First-principles data

According to DFT (r2SCAN), a Si dangling bond back-bonded to three Si atoms near the SiO2/Si(001) interface (model 3) (0.8 Å into the Si from interface 2, total charge 0, reaction: Si• + HF → Si-F + H) (remark: one path at one site in one model; the released atom ends up bonded, not free; the products have a lower arrangement; only H's modes are counted; not checked against measurements) has a ZPE(TS) − ZPE(initial state), H isotope of -0.183 eV, a ZPE(TS) − ZPE(initial state), D isotope of -0.129 eV, a ΔZPE‡_rev (H) of -0.064 eV, a zero-point shift of the backward barrier, ²H of -0.045 eV, a change in reaction energy due to zero-point energy, for hydrogen of -0.119 eV and a difference in zero-point energy between products and reactants, with deuterium of -0.084 eV.